When P replacing O in monoclinic Ga$_{2}$O$_{3}$ (q = -1, 3-coordinate O site, point group Cs) is calculated with RPBE at r2SCAN's lattice, the mean distance from P to 3 Ga neighbours (for the defect's P) is 2.237 Å.